Formula	Method	Remark	Activation barrier from the adsorbed reactant [eV]	Energy of the transition state relative to the gas-phase reactant [eV]
reaction N2* → 2 N* on Mo/Si-terminated tetragonal MoSi2(110)	rev-vdW-DF2	this method missed its lab check	1.14	0.14